Ni2SrP4 (Fddd, no. 70) was studied in DFT (r2SCAN), where its rms vibrational amplitude of P in the a direction at 298 K equals 0.074 Å, its rms displacement of P along the b axis at 298 K equals 0.079 Å and its square root of the c-axis mean-square displacement (MSD) of P at 298 K equals 0.073 Å.